Cs2SiH2Br4 (space group P4/mmm) | r2SCAN+rVV10 | net magnetization: 0.00 μB/atom
RbPt2 (space group Cmmm) | r2SCAN | net magnetization: 0.00 μB/atom
Ba2PdO2Cl2 (space group I4/mmm) | PBE | net magnetization: 0.00 μB/atom
SrHgSn (space group P6_3mc) | r2SCAN | net magnetization: 0.00 μB/atom
EuMg2As2 (space group P-3m1) | r2SCAN (remark: the magnetic order is undecided) | net magnetization: 1.40 μB/atom
Cs2ZnHfTe4 (space group I-42m) | PBE | net magnetization: 0.00 μB/atom
Cu3AuBe2 (space group C222_1) | r2SCAN | net magnetization: 0.00 μB/atom
CaRe2O6 (space group Pmc21) | r2SCAN (remark: the magnetic order is undecided) | net magnetization: 0.00 μB/atom